DFT results

PBEsol run on InScO3 (R3c), (11-20) slab, 10.9 Å film finished: electron affinity χ = 4.7 eV